Simulation summary

Calculations on rutile SnO2 (P42/mnm) (+1.2% uniaxial strain along [100]) with optB88-vdW yield a calculated bandgap of 0.40 eV. Experiment gives unstrained SnO2 (rutile, P42/mnm) a band gap of 3.7 eV. Calculations on Mo6IrAl (Pm-3) with LDA yield a cell volume per atom of 14.7 Å^3/atom. With r2SCAN+D3(BJ), we obtain for AlPS3 (C2/m) a ΔH_f of -0.68 eV/atom. Calculations on MgCo3Al2 (P4/mmm) with r2SCAN yield a unit-cell edge length a of 2.859 angstrom, a c of 8.735 angstrom, a ρ of 5.931 g/cm^3 and a nearest-neighbor distance averaged over all atoms of 2.454 angstrom. With r2SCAN, we obtain for La2In2Si3Ge (P3m1) a ρ of 5.699 g/cm^3, a nearest-neighbor distance averaged over all atoms of 2.753 angstrom, a unit-cell edge length a of 4.375 angstrom, a c of 11.68 angstrom, an average distance between Si and its 3 nearest neighbours of 2.608 angstrom and an average distance between Ge and its 3 nearest neighbours of 2.536 angstrom. With r2SCAN, we obtain for CrTiCoSi (F-43m) (remark: doubtful: the run may have ended in a false, metastable or unconverged electronic or spin state) a ΔH_f of -0.32 eV/atom. Calculations on CaCu2Te2 (P-3m1) with LDA yield a ΔH_f of -0.63 eV/atom. With TM, we obtain for Y2Si (I4/mcm) an electronic density of states near the Fermi level (within about 0.2 eV) of 1.522 states/eV per atom. With r2SCAN, we obtain for GeSi11 (P3m1) a m_h* (harmonic average over directions) of 0.245 mₑ. Calculations on CsKHgF6 (P3m1) with r2SCAN (remark: doubtful: the average over energy may be far from the value at the Fermi level itself, and can even change the other way) yield an electronic density of states near the Fermi level (within about 0.2 eV) of 1.014 states/eV per atom. With WC, we obtain for CaLaRhPt (Amm2) (remark: doubtful: it includes the strain energy of another functional's geometry) a ΔH_f of -0.78 eV/atom. Calculations on GeInSbSe (P3m1) with B3PW91 yield a calculated lowest direct band-gap energy E_dir of 1.079 eV. Calculations on Hf4NbVC6 (C2/m) with r2SCAN yield an electronic density of states near the Fermi level (within about 0.4 eV) of 0.285 states/eV per atom. With HISS, we obtain for Nb3VP4 (P3m1) (with the lattice vectors of Hf3VP4) a calculated bandgap of 0.00 eV. With GFN1-xTB (tight binding), we obtain for SnGe3 (Cm) a cell volume per atom of 26.0 Å^3/atom. Calculations on BaPbHf2O6 (Cm) with LDA yield an electron effective mass of 0.56 mₑ. With PBEsol, we obtain for Na2YSbTe4 (P2/m) a lowest Γ-point phonon frequency excluding acoustic modes (imaginary reported as negative) of 38.98 cm⁻¹. With PET-OMat-S (machine-learned potential), we obtain for Sc2HfSe4 (Cmmm) (remark: without LO-TO splitting) a top zone-centre optical mode of 257 cm⁻¹. With rVV10, we obtain for Y2H2SeS3 (Pm) ([010] axis strained uniaxially by -1.5%) a total energy per atom referenced to zero strain of 1.141 meV per atom and a stress along the uniaxial loading direction (positive for tension) of -1.106 GPa. Calculations on BaZn2AlGe (Fmm2) with HSE06 yield a calculated bandgap of 0.00 eV. Calculations on HfZrSi2As2 (P4mm) with LAK yield a cell volume per atom of 18.2 Å^3/atom. With PBEsol, we obtain for Mg2CdZnSeS3 (Pm) a ΔH_f of -1.01 eV/atom. Calculations on NbNi4Ga (C2/m) (+1% (010) biaxial strain) with HSE06 (remark: doubtful: it relaxed to a cell whose proportions differ from the given one's by over 8%) yield an electronic density of states near the Fermi level (within about 0.2 eV) of 0.443 states/eV per atom, a total energy per atom referenced to zero strain of 1.009 meV per atom and an avg. in-plane stress (+ = tension) of 1.182 GPa. Calculations on Ga7P3As4 (R3m) with GAM yield an electron effective mass of 0.09 mₑ. Calculations on Al3BP3As (Pmm2) (-1.5% (001) biaxial strain) with GFN1-xTB (tight binding) yield a total energy per atom referenced to zero strain of 3.251 meV per atom and an avg. in-plane stress (+ = tension) of -1.880 GPa. Calculations on ordered Cd0.5Zn0.5Se (I-42d) with HSE06 yield a cell volume per atom of 25.9 Å^3/atom. With r2SCAN, we obtain for TaPO5 (P4/nmm) a unit-cell edge length a of 6.453 angstrom, a c of 3.997 angstrom, a ρ of 5.825 g/cm^3, a nearest-neighbor distance averaged over all atoms of 1.609 angstrom and an average distance between P and its 4 nearest neighbours of 1.527 angstrom. With HSE03, we obtain for Cd2BeSSe2 (P3m1) a cell volume per atom of 23.7 Å^3/atom. With sX-LDA, we obtain for MgZrN2 (R-3m) (P = 5 GPa) a calculated lowest direct band-gap energy E_dir of 2.862 eV. Calculations on Al4NAs3 (Pmm2) with r2SCAN yield a lowest Γ-point phonon frequency excluding acoustic modes (imaginary reported as negative) of 91.70 cm⁻¹. Calculations on Pb5SSeTe3 (R3m) with PBEsol yield a ΔH_f of -0.43 eV/atom. With rVV10, we obtain for AlB2-type ScB2 ([0001] axis strained uniaxially by +3%) a lowest Γ-point phonon frequency excluding acoustic modes (imaginary reported as negative) of 382.6 cm⁻¹.